Simulation summary

Ce2OsRhAs2O2 (P-4m2, tetragonal); r2SCAN; principal component of the electric field gradient at the rhodium site 4.35 ×10²¹ V/m²; Rh-site field-gradient asymmetry parameter 0.00; principal component of the electric field gradient at the arsenic site -6.50 ×10²¹ V/m²; As-site field-gradient asymmetry parameter 0.72; abs(CQ) for As 48.9 MHz; highest pure quadrupole resonance frequency of arsenic 26.4 MHz
CsKC4N6 (C2/c); r2SCAN; abs(CQ) for K 1.31 MHz; highest pure quadrupole resonance frequency of potassium 0.752 MHz